DFT results

formula, symmetry, system, method, remark, result
Ru(0001) with a quarter monolayer of atomic oxygen adsorbed at hcp hollows in a (2×2) arrangement, -, "surface Ru atom (bonded to H and 9 Ru, and to As of the adsorbate; 1.1 Å below the adsorbate-free surface's top heavy atom) beside reacted AsH3 (split into As (on Ru) and 3 × H (on Ru)), coverage 0.99 per nm²", RPBE ΔSCF on r2SCAN+rVV10 geometries, "its lab check passed, but had no case like this; other products may be lower", "core-level Ru 3d5/2 binding energy (from the Fermi level, calibrated to one measured line) 279.64 eV; core-level Ru 3d5/2 binding-energy shift (relative to the substrate's own line) -0.36 eV"
gas-phase dissociative ionization e⁻ + HfF(NMe2)2 → HfF(NMe2)⁺ + NMe2 + 2 e⁻, -, -, r2SCAN-D4//ωB97X-D3(BJ), not checked against measurements, thermochemical threshold energy at 0 K 10.18 eV
cation-deficient wurtzite ZnO with 4.17% of cation sites vacant to compensate La on 8.33% of cation sites, -, "stress-free, one quasi-random Zn42La4O48 cell", r2SCAN+rVV10, not checked against measurements, electromechanical coupling kt² 8.7 %
"tetragonal P42/nmc phase of HfO₂ with Y (12.5% of cation sites) and Si (6.25% of cation sites), charge-balanced by vacancies on 3.12% of the O sublattice", -, "stress-free, one quasi-random Hf26Y4Si2O62 cell", DFT (PBEsol), not checked against measurements, calculated band gap (counting any defect levels) 4.30 eV
SiH₃(NiPr₂) on OH-terminated hexagonal La₂O₃(0001) with 10.0 OH per square nanometre, -, "coverage 0.83 per nm², intact", r2SCAN+rVV10, "one of several forms of this termination; the surface is metastable, as it has a lower form", "shortest bond from adsorbate Si to surface O 1.82 Å; shortest hydrogen bond (O-H···N, from the surface's H to the acceptor) 2.02 Å; largest change in Si-N bond length on adsorption 0.110 Å; largest change in Si-H bond length on adsorption 0.055 Å"
shorted metal-ferroelectric-metal structure of Pca2_1 Hf₀.₅Zr₀.₅O₂(001) with Zr(0001) as top and bottom electrodes, -, "8 cation planes thick, ordered alloy, hcp Zr strained to fit the film, abrupt single-domain model, polarization counted from cubic fluorite", r2SCAN+rVV10, not checked against measurements; the electrode is strained by up to 6.6%; an electrode reconstructed, out-of-plane polarization in the film's middle as a share of the bulk's 111 %
Li + Na system (two neutral atoms in free space), -, "lowest electronic state found, relative to the separate atoms", scalar-relativistic LDA, not checked against measurements, interaction energy (0.25 Å apart) 532.0 eV; interaction energy (0.3 Å apart) 366.2 eV; interaction energy (0.35 Å apart) 267.9 eV; interaction energy (0.4 Å apart) 205.8 eV; interaction energy (0.45 Å apart) 161.8 eV; interaction energy (0.5 Å apart) 127.0 eV
binding of HO₂⁻ to [Ni(HO₂)(H₂O)₅]⁺ in water to form [Ni(HO₂)₂(H₂O)₄] and H₂O, -, "ligand, in any protonation state: peroxide", PBE0-D3(BJ)/SMD//B3LYP-D4 with 12 explicit outer waters, the same calculation in ωB97M-V/SMD missed its lab check; the method's mean absolute error on like measurements is 2.2 log units, log10 of the binding constant at 25 °C 2.7
"unsupported r-HfO₂(111) film (R3, 5 cation layers)", -, "indexed on a 5.1 × 5.1 × 5.1 Å cell, with 1 × (OH⁻ added on the positive face and H⁺ added on the negative face) per 44 Å² cell, faces named by its polarization as cut", r2SCAN+rVV10, "not checked against measurements; the film left that phase as it relaxed, and what it became depends on the search; sensitive to the arrangement of H; the k-mesh can miss a band edge", ionisation energy (polarization's positive face) 6.58 eV; ionisation energy (polarization's negative face) 6.04 eV; electron affinity (polarization's positive face) 2.19 eV; electron affinity (polarization's negative face) 1.65 eV; calculated band gap (counting any surface states) 4.39 eV
CH₂CHCH₂* → CH₂CCH₂* + H* on the Si-terminated NiSi₂(111) surface, -, -, optB88-vdW//rev-vdW-DF2, the same calculation in rev-vdW-DF2 missed its lab check, activation barrier from the adsorbed reactant 1.40 eV
V_O in a monoclinic-HfO₂(001) stack between TaN(001) electrodes, -, "8.9 Å from the electrode's outer plane at interface 2, in the monoclinic HfO2, at a site bonded to 3 Hf, 7.5×10¹³ per cm²", hybrid DFT (HSE06), one site in one model; unstable Bader basins, number of Bader electrons that the electrode gains from the defect 0.00
reaction Rh(cod)(Cp)* → Rh(Cp)* + cod* on Rh(111), -, "cod: 1,5-cyclooctadiene", rev-vdW-DF2, this method puts whole depositions too far uphill, reaction energy (each species adsorbed separately) -1.18 eV
AlN, -, "Sᵢ migration, path: the lowest for long-range travel, charge 0", DFT (r2SCAN), a rival form or path lies close; it may have changed its form; not checked against measurements, migration barrier at -2% biaxial strain in the (001) plane 1.679 eV
wurtzite GaN, P63mc, interstitial Ti, DFT (r2SCAN), this charge state isn't settled, "distance from the Ti atom to its nearest neighbour, N (charge +1) 1.96 Å"
β-Ga2O3 (C2/m) with Si on 1.67% of the Ga sites (6.3×10²⁰ cm⁻³), -, "periodic array of neutral dopants, site beside 4 O, at the undoped r2SCAN lattice, no spin-orbit coupling", TASK on r2SCAN geometries, the same calculation in HSE06 missed its lab check, calculated change in the band gap (undoped host with as many electrons in jellium) -0.024 eV; rise of the absorption edge (undoped host with as many electrons in jellium) 0.761 eV; optical effective mass (undoped host with as many electrons in jellium) 0.405 m_e; unscreened plasma energy (undoped host with as many electrons in jellium) 1.47 eV
dissociation of adsorbed CH₃CH₂CH₂C into CH₃CH₂CHC* and H* on Si-terminated C54 TiSi₂(111), -, -, rev-vdW-DF2, -, C-H distance in the transition state (breaking bond) 2.18 Å; magnitude of the transition state's imaginary frequency (rigid slab) 173 cm-1; net Bader charge on the adsorbate in the transition state -2.11 e; zero-point correction to the forward barrier -0.11 eV
bare Mo(110), -, "Cl atom (bonded to 3 Mo of the surface; one of 2 alike) of the adsorbed product of the step TiCl3* → TiCl2* + Cl* (earlier: TiCl4 dissociates at its bond to Cl), coverage 0.89 per nm²", RPBE ΔSCF on r2SCAN+rVV10 geometries, "its lab check passed, but had no case like this; the product may have lower forms", "core-level Cl 2p3/2 binding energy (from the Fermi level, calibrated to one measured line) 199.39 eV"
otherwise unpassivated AlAs(110) surface, -, "reaction PH3(g) + CH3* → PH2* + CH4(g) (exchange with a surface group; the molecule's H atom bonds to the surface group's C atom, and the rest of the molecule stays on the surface) at a surface Al atom, a neighbouring As bears H, 1.36 nm² cell", transition-state theory on RPBE//r2SCAN+rVV10, not checked against measurements, "log10 of the rate of crossing the barrier in s⁻¹ (from the gas at 1 Torr, per free site, 400 °C) -3.7; log10 of the rate of crossing the barrier in s⁻¹ (from the gas at 1 Torr, per free site, 550 °C) -2.7; log10 of the rate of crossing the barrier in s⁻¹ (from the gas at 1 Torr, per free site, 700 °C) -1.9; log10 of the rate constant of crossing the barrier in s⁻¹ (from the adsorbed state, 400 °C) 3.7; log10 of the rate constant of crossing the barrier in s⁻¹ (from the adsorbed state, 550 °C) 5.2; log10 of the rate constant of crossing the barrier in s⁻¹ (from the adsorbed state, 700 °C) 6.2"
CH₃N(C)CHCH* on Al/Co-terminated CoAl(110), -, -, RPBE//rev-vdW-DF2, the same calculation in rev-vdW-DF2 missed its lab check; the program warned about an electronic state, "formation energy (against CH4(g), NH3(g) and H2(g)) 5.33 eV"
Zr substitutional at the Hf site of freestanding single-layer 1T-HfSe₂, -, -, dielectric-dependent range-separated hybrid r2SCAN, -, most stable charge with Fermi level in mid gap 0.00 e; only stable charge 0.00 e
gaseous Ru(CO)3(PH3), -, name: tricarbonyl(phosphine)ruthenium, ωB97M-V//ωB97X-D3(BJ), not checked against measurements, vertical ionization energy 7.63 eV; adiabatic ionization energy 6.65 eV; vertical electron affinity 0.80 eV; adiabatic electron affinity 1.33 eV; anion vertical detachment energy 2.27 eV
a-InGaZnO₄ (cooling rate 3 K/ps), -, "O atom (bonded to 1 In, 1 Ga and 2 Zn at 1.81 to 2.19 Å), defect-free, quenched sample 8", LAK on r2SCAN geometries, "such values missed their lab check; a learned potential made the glass; the sign means little, as η is near 1", quadrupole coupling C_Q of ¹⁷O 2.53 MHz
aqueous-phase [B(C₂H₄NO₂)(OH)₃]−, -, "tetrahedral, singlet, ligand bound by 1 amine N; ligand, in any protonation state: glycinate", B3LYP-D4/C-PCM with no outer waters, -, O-H bond length of the most positive H 0.967 Å; zero-point energy 309.5 kJ/mol; coordination number of B 4
borophosphosilicate glass with three B and two P to 14 Si (modelled as Si28B6P4O75), -, "one Xe atom, at one cell's lowest site, centred 3.08 Å from the nearest atom of the undisturbed glass, closest contact Xe to O 3.29 Å, at rest", r2SCAN+rVV10, the glass is a bond-switching model, harmonic wavenumber of the guest with the glass held still (highest mode) 80 cm-1; harmonic wavenumber of the guest with the glass held still (2nd highest mode) 60 cm-1; harmonic wavenumber of the guest with the glass held still (3rd highest mode) 40 cm-1
gaseous Ta(SH)4, -, name: tetrakis(sulfanyl)tantalum, PBE0-D3(BJ)//ωB97X-D3(BJ), not checked against measurements, vertical ionization energy 7.34 eV; adiabatic ionization energy 6.86 eV; vertical electron affinity 1.24 eV
gaseous tBuI⁺, -, "doublet, cation of: tert-butyl iodide", ωB97X-D3(BJ), -, shortest C-H bond length 1.099 Å; longest C-H bond length 1.105 Å; C-C bond length 1.511 Å; C-I bond length 2.320 Å
C + Tc system (two neutral atoms in free space), -, "lowest electronic state found, relative to the separate atoms", scalar-relativistic Hartree-Fock, not checked against measurements, interaction energy (1 Å apart) 32.15 eV; interaction energy (1.1 Å apart) 16.81 eV; interaction energy (1.2 Å apart) 8.085 eV; interaction energy (1.3 Å apart) 3.201 eV; interaction energy (1.4 Å apart) 0.601 eV
clean Si0.75Ge0.25(001)-2×1, -, "band of the rock of SiH3 bonded to Si (mixed with the motion of the slab's own bonds; 2 modes per cell) at the reacting site after the step SiH4(g) → SiH3* + H* (at the two atoms of one dimer (bare Si and bare Si)), 2.4 nm² cell", r2SCAN+rVV10, the product may have lower forms, harmonic wavenumber of the band's lowest mode 517 cm-1; harmonic wavenumber of the band's highest mode 522 cm-1
"surface-fluorinated β-Ga₂O₃(010), 11.6 F nm⁻²", -, "reaction Ga* + 3 F* + 2 NMe3(g) → Ga vacancy + GaF3(NMe3)2(g) at a top Ga atom (originally bonded to 3 F and 2 O), 1.37 nm² cell", r2SCAN+rVV10, "not checked against measurements; the surface is metastable, as it has a lower form", overall reaction energy per atom removed 1.77 eV
fluorinated silicate glass (SiOF) containing 7 at.% F (Si₃₆F₈O₆₈ cell), -, "reaction Si-F + HBr → Si-Br + HF of one molecule with one Si-F bond, at the bond with the lowest transition state found", PBE0-D3(BJ) on r2SCAN+rVV10 geometries, "barely checked against measurements; the glass is a bond-switching model; probably about 0.2 eV too low, to judge by coupled cluster on molecules", activation barrier (from the molecule's lowest state beside the bond) 1.89 eV
ordinary Si–Si bond in the vicinity of the Si(001)/Si₄O₅N₂ interface, -, "0.1 Å into the amorphous Si4O5N2 from interface 2, at a site bonded to 1 N + 3 Si, Fermi level at the VBM of Si", hybrid DFT (HSE06), one site in one model; a lower state of another sort isn't counted; not checked against measurements, formation energy from the neutral site as built (charge 0) 0.00 eV
complex of one oxygen vacancy and 2 hydrogen atoms near the a-HfO₂/a-In₂O₃ interface, -, 0.6 Å into the amorphous In2O3 from interface 1, hybrid DFT (HSE06), one site in one model; a lower structure may be missing; the passivant doesn't stay bonded at the defect; includes a wider rearrangement of the stack; not checked against measurements, binding energy (positive if bound) relative to 2 separate atoms of interstitial H 4.9 Å into the amorphous In2O3 (Fermi level at the VBM of amorphous In2O3) 0.59 eV; binding energy (positive if bound) relative to 2 separate atoms of interstitial H 4.9 Å into the amorphous In2O3 (Fermi level at the CBM of amorphous In2O3) 0.59 eV